First-principles data

Compound & Space group & Case & Functional & Remark & Calculated band-gap energy [eV] \\
\hline
YGe$_{2}$NbO$_{8}$ & I$\bar{4}$ & in the ScGe$_{2}$NbO$_{8}$ lattice & r²SCAN & - & 3.43 \\
ScGaAlN3 & I4mm & -1.6% uniaxial strain along [001] & MN15-L & - & 1.41 \\
stannite CdAg$_{2}$GeSe$_{4}$ & - & - & PBE0 & - & 1.51 \\
CdPb$_{3}$S$_{4}$ & Pmmm & - & r2SCAN+rVV10+SOC & doubtful: the gap is so narrow that the bands may be crossed or inverted & 0.08 \\
TiSrF$_{6}$ & R$\bar{3}$m & -2.25% biaxial (0001) strain at constant perpendicular cell length & r²SCAN & - & 4.87 \\
ZnPSeS2 & C2/m & - & HSE06+D3 & - & 2.88 \\
In2Al2PAs3 & P-4m2 & -1% biaxial strain in the (110) plane & PBEsol+D4 & - & 0.95 \\
Al$_{4}$Ga$_{3}$Sb$_{7}$ & I$\bar{4}$m2 & - & mTASK & - & 1.58 \\